DFT results

cubic VNi<sub>7</sub> (space group Fm-3m); MEAM (force field); lowest ω<sub>opt</sub>(Γ) (< 0 if imaginary) 144.9 cm-1
tetragonal Cr<sub>8</sub>Ru (space group I4/mmm); MACE-MPA-0 (machine-learned potential); incompressibility 199 GPa
tetragonal Hf<sub>8</sub>FeCoZn<sub>2</sub> (space group I4/mmm); r2SCAN; incompressibility 124 GPa
hexagonal yttrium oxyfluoride (space group P6<sub>3</sub>/mmc); r2SCAN; electron effective mass m* 0.57 m₀
BeAg₂SiTe₃S (space group P1, no. 1); rSCAN; formation enthalpy -0.29 eV per atom
rhombohedral Al<sub>7</sub>P<sub>5</sub>As<sub>2</sub> (space group R3m); MACE-MPA-0 (machine-learned potential); elastic stiffness c44 36.25 GPa; polycrystalline Poisson's ratio ν (Hill average) 0.305; estimated Vickers hardness (empirical correlation) 6.208 GPa; polycrystalline P-wave velocity 7.325 km/s; v<sub>t</sub> (polycrystal) 3.877 km/s; θ<sub>D</sub>^el 464.7 K
MgIr2O6 (space group P-421m); r2SCAN; atomic volume 10.7 Å³ per atom
CsRbK2Sr4Bi4 (space group I4mm), +0.8% biaxial strain in the (001) plane; GLLB-SC; computed direct band gap 2.192 eV
cubic CoV (space group Pm-3m), +0.5% [110] uniaxial strain; PBEsol+SOC; net magnetic moment μ 0.91 Bohr magnetons per atom
trigonal ScGe<sub>2</sub>BiTe<sub>5</sub> (space group P3m1); rev-vdW-DF2; formation enthalpy -0.43 eV per atom
cubic Ag<sub>7</sub>Ge (space group Fm-3m), lattice parameters set to Pd<sub>7</sub>Ge values; r2SCAN; average distance from each atom to its closest neighbor 2.761 Å; average Ag-site bond length (12 nearest neighbors) 2.761 Å
tetragonal Sr<sub>2</sub>Pt<sub>3</sub>LiSb<sub>4</sub> (space group P-4m2); mBEEF; N(E) within ~0.2 eV of E<sub>F</sub> 0.341 states/eV per atom